Simulation summary

[optB88-vdW//rev-vdW-DF2] breakdown of HCOOH* into HCO* and OH* on an Rh(111) surface carrying a preadsorbed F layer of 9.9 atoms per nm², 1.01 nm² of surface per periodic cell (remark: the same calculation in rev-vdW-DF2 missed its lab check on clean surfaces' barriers; the layer rearranges into a higher form than its reference, and a lower one may exist; the clean surface's value is doubtful): energy of the transition state less that on the clean surface, both relative to the gas = 0.73 eV